Calculated properties

trigonal AgIr₂ (space group No. 164) was studied in r²SCAN, where its G-modulus equals 104 GPa and its Young's modulus (Y) equals 273 GPa.
Within r2SCAN+U, NaLuCu6O8 (space group Pm-3) is found to have a G-modulus of 56 GPa and a Young's modulus (Y) of 151 GPa.
Within r2SCAN+rVV10, rhombohedral Al₃Ba₃P₅ (space group No. 167) is found to have a G-modulus of 24 GPa and a Young's modulus (Y) of 60 GPa.
Within r²SCAN, monoclinic La₃B₂N₅ (space group No. 14) is found to have a G-modulus of 71 GPa and a Young's modulus (Y) of 180 GPa.
orthorhombic ZnGdRbO₃ (space group No. 63) was studied in r²SCAN, where its G-modulus equals 22 GPa and its Young's modulus (Y) equals 58 GPa.
Within r2SCAN+D4, trigonal Bi₃TeS₂ (space group No. 164) is found to have a G-modulus of 17 GPa and a Young's modulus (Y) of 43 GPa.
Within r2SCAN+rVV10, RbLuCdTe3 (space group Cmcm) is found to have a G-modulus of 15 GPa and a Young's modulus (Y) of 37 GPa.
Within r²SCAN, monoclinic Ag₃SrF₆ (space group No. 14) is found to have a G-modulus of 12 GPa and a Young's modulus (Y) of 33 GPa.
Ni7Pt (space group Fm-3m) was studied in r²SCAN, where its G-modulus equals 98 GPa and its Young's modulus (Y) equals 255 GPa.
monoclinic Ga₅Sc₃O₁₂ (space group No. 6) was studied in r²SCAN, where its G-modulus equals 71 GPa and its Young's modulus (Y) equals 186 GPa.
Within r²SCAN, orthorhombic AlCa₃As₃ (space group No. 62) is found to have a G-modulus of 33 GPa and a Young's modulus (Y) of 81 GPa.
tetragonal Cd₅OS₄ (space group No. 82) was studied in r2SCAN+rVV10, where its G-modulus equals 16 GPa and its Young's modulus (Y) equals 44 GPa.
Within r²SCAN, Mo2BeB (space group Amm2) is found to have a G-modulus of 201 GPa and a Young's modulus (Y) of 487 GPa.
Within r2SCAN+rVV10, monoclinic Y₂Na₂B₂TeO₁₀ (space group No. 14) is found to have a G-modulus of 47 GPa and a Young's modulus (Y) of 123 GPa.
orthorhombic Ag₂GeS₃ (space group No. 36) was studied in r2SCAN+rVV10, where its G-modulus equals 13 GPa and its Young's modulus (Y) equals 36 GPa.
tetragonal In₄ZrMg₂ (space group No. 139) was studied in r²SCAN, where its G-modulus equals 38 GPa and its Young's modulus (Y) equals 95 GPa.
Within r²SCAN, Y2FeCrO6 (space group P21/c) is found to have a G-modulus of 97 GPa and a Young's modulus (Y) of 250 GPa.
Within r²SCAN, UZrC2 (space group R-3m) is found to have a G-modulus of 118 GPa and a Young's modulus (Y) of 287 GPa.
Within r²SCAN, SrCaPb2O6 (space group Pmc21) is found to have a G-modulus of 56 GPa and a Young's modulus (Y) of 146 GPa.
Within r²SCAN, NbFe6Ge6 (space group P6/mmm) is found to have a G-modulus of 92 GPa and a Young's modulus (Y) of 228 GPa.
orthorhombic Ga₅Ir₂Sc₅ (space group No. 71) was studied in r²SCAN, where its G-modulus equals 67 GPa and its Young's modulus (Y) equals 167 GPa.
rhombohedral In₃GeO₆ (space group No. 148) was studied in r²SCAN, where its G-modulus equals 55 GPa and its Young's modulus (Y) equals 149 GPa.
rhombohedral In₂ScS₄ (space group No. 166) was studied in r2SCAN+rVV10, where its G-modulus equals 10 GPa and its Young's modulus (Y) equals 27 GPa.
cubic Cu₆GeWS₈ (space group No. 216) was studied in r²SCAN, where its G-modulus equals 26 GPa and its Young's modulus (Y) equals 70 GPa.